crystal; symmetry; method; remark; electron effective mass [m_e]
Y2Bi2Se3Te3; Cm; PBE+D3(BJ); -; 0.22
LaLuO3; R-3c; PBE; doubtful; 6.02